{"formula": "La2TiIr3Si4", "sg": "P-4m2", "case": "neutral silicon vacancy (V_Si) (site 3 of 3), periodic cell with 30 atoms", "xc": "r2SCAN meta-GGA", "average outward movement of the atoms coordinating the defect site [Å]": -0.105, "greatest distance moved by any host atom [Å]": 0.505}
{"formula": "ordered GaP0.625Sb0.375", "sg": "R3", "case": "neutral antimony-on-gallium antisite defect (Sb_Ga) (next to 4 P), periodic cell with 32 atoms", "xc": "r2SCAN meta-GGA", "average outward movement of the atoms coordinating the defect site [Å]": 0.151, "greatest distance moved by any host atom [Å]": 0.256}
{"formula": "KAgCl3", "sg": "C2/c", "case": "neutral Cl vacancy (2-fold site), 30-atom cell", "xc": "r2SCAN meta-GGA", "average outward movement of the atoms coordinating the defect site [Å]": -0.046, "greatest distance moved by any host atom [Å]": 0.357}
{"formula": "Ag5Al", "sg": "P4/mmm", "case": "neutral silver vacancy (V_Ag) (site 2 of 3), periodic cell with 24 atoms", "xc": "r2SCAN meta-GGA", "average outward movement of the atoms coordinating the defect site [Å]": -0.040, "greatest distance moved by any host atom [Å]": 0.086}
{"formula": "MgZn7S5Se3", "sg": "Cm", "case": "neutral selenium vacancy (V_Se) (site 3 of 3), periodic cell with 32 atoms", "xc": "r2SCAN meta-GGA", "average outward movement of the atoms coordinating the defect site [Å]": -0.264, "greatest distance moved by any host atom [Å]": 0.696}
{"formula": "W3MoGe2Si6", "sg": "Pm", "case": "neutral silicon vacancy (V_Si) (next to 4 Ge, 1 Mo, 1 Si and 4 W), periodic cell with 24 atoms", "xc": "r2SCAN meta-GGA", "average outward movement of the atoms coordinating the defect site [Å]": -0.026, "greatest distance moved by any host atom [Å]": 0.164}
{"formula": "YSc4AlN6", "sg": "P3m1", "case": "neutral yttrium vacancy (V_Y), periodic cell with 48 atoms", "xc": "r2SCAN meta-GGA", "average outward movement of the atoms coordinating the defect site [Å]": 0.119, "greatest distance moved by any host atom [Å]": 0.126}
{"formula": "ordered MoS0.5Se1.5", "sg": "Pmm2", "case": "neutral selenium vacancy (V_Se) (site 3 of 3), periodic cell with 48 atoms", "xc": "r2SCAN+rVV10", "average outward movement of the atoms coordinating the defect site [Å]": -0.046, "greatest distance moved by any host atom [Å]": 0.103}
{"formula": "Sn4Ge4SeTe7", "sg": "P1", "case": "neutral Se-on-Te antisite (site 3 of 7), 32-atom cell", "xc": "r2SCAN meta-GGA", "average outward movement of the atoms coordinating the defect site [Å]": -0.068, "greatest distance moved by any host atom [Å]": 0.151}
{"formula": "Co3Pt", "sg": "I4/mmm", "case": "neutral cobalt vacancy (V_Co) (site 3 of 3), periodic cell with 32 atoms", "xc": "r2SCAN meta-GGA", "average outward movement of the atoms coordinating the defect site [Å]": -0.013, "greatest distance moved by any host atom [Å]": 0.045}
{"formula": "InGa6Sb7", "sg": "P1", "case": "neutral Sb vacancy (site 2 of 4), 28-atom cell", "xc": "r2SCAN meta-GGA", "average outward movement of the atoms coordinating the defect site [Å]": -0.257, "greatest distance moved by any host atom [Å]": 0.813}
{"formula": "Ga7P4Sb3", "sg": "Cm", "case": "neutral antimony vacancy (V_Sb) (site 2 of 3), periodic cell with 42 atoms", "xc": "r2SCAN meta-GGA", "average outward movement of the atoms coordinating the defect site [Å]": -0.353, "greatest distance moved by any host atom [Å]": 0.589}
{"formula": "Fe3Co4NiB4", "sg": "Cmm2", "case": "neutral iron-on-cobalt antisite defect (Fe_Co) (next to 4 B, 3 Co, 5 Fe and 3 Ni), periodic cell with 36 atoms", "xc": "r2SCAN meta-GGA", "average outward movement of the atoms coordinating the defect site [Å]": 0.008, "greatest distance moved by any host atom [Å]": 0.044}
{"formula": "LaPt5Sb", "sg": "P-1", "case": "neutral lanthanum vacancy (V_La) (20-fold site), periodic cell with 42 atoms", "xc": "r2SCAN meta-GGA", "average outward movement of the atoms coordinating the defect site [Å]": -0.053, "greatest distance moved by any host atom [Å]": 0.264}
{"formula": "NbPt12Al3", "sg": "P4/mmm", "case": "neutral Pt-on-Al antisite (site 2 of 2), 32-atom cell", "xc": "r2SCAN meta-GGA", "average outward movement of the atoms coordinating the defect site [Å]": 0.025, "greatest distance moved by any host atom [Å]": 0.045}
{"formula": "Ca3CuIn3Si2", "sg": "P31m", "case": "neutral silicon vacancy (V_Si), periodic cell with 27 atoms", "xc": "r2SCAN meta-GGA", "average outward movement of the atoms coordinating the defect site [Å]": -0.004, "greatest distance moved by any host atom [Å]": 0.093}
{"formula": "K2CuP", "sg": "Cmcm", "case": "neutral P vacancy, 32-atom cell", "xc": "r2SCAN meta-GGA", "average outward movement of the atoms coordinating the defect site [Å]": 0.004, "greatest distance moved by any host atom [Å]": 0.307}
{"formula": "Sc3InAl2N6", "sg": "C2/m", "case": "neutral In-on-Sc antisite (site 2 of 2), 36-atom cell", "xc": "r2SCAN meta-GGA", "average outward movement of the atoms coordinating the defect site [Å]": 0.041, "greatest distance moved by any host atom [Å]": 0.061}
{"formula": "IrCoZn6", "sg": "Pmm2", "case": "neutral Zn vacancy (site 1 of 4), 32-atom cell", "xc": "r2SCAN meta-GGA", "average outward movement of the atoms coordinating the defect site [Å]": -0.046, "greatest distance moved by any host atom [Å]": 0.149}
{"formula": "wurtzite boron phosphide", "case": "neutral phosphorus-on-boron antisite defect (P_B), periodic cell with 36 atoms", "xc": "r2SCAN meta-GGA", "average outward movement of the atoms coordinating the defect site [Å]": 0.200, "greatest distance moved by any host atom [Å]": 0.220}
{"formula": "Mg3RhPt2In3", "sg": "P31m", "case": "neutral Pt-on-Rh antisite, 54-atom cell", "xc": "DFT (PBEsol)", "average outward movement of the atoms coordinating the defect site [Å]": 0.021, "greatest distance moved by any host atom [Å]": 0.036}
{"formula": "Zr8In2C3N3", "sg": "P-3m1", "case": "neutral nitrogen vacancy (V_N) (site 2 of 2), periodic cell with 48 atoms", "xc": "r2SCAN meta-GGA", "average outward movement of the atoms coordinating the defect site [Å]": 0.084, "greatest distance moved by any host atom [Å]": 0.089}
{"formula": "copper(III) fluoride (CuF3)", "sg": "P6322", "case": "neutral fluorine vacancy (V_F), periodic cell with 24 atoms", "xc": "r2SCAN meta-GGA", "average outward movement of the atoms coordinating the defect site [Å]": 0.108, "greatest distance moved by any host atom [Å]": 0.216}
{"formula": "Ca5TaN4F2", "sg": "Amm2", "case": "neutral calcium vacancy (V_Ca) (4-fold site), periodic cell with 36 atoms", "xc": "r2SCAN meta-GGA", "average outward movement of the atoms coordinating the defect site [Å]": 0.278, "greatest distance moved by any host atom [Å]": 0.532}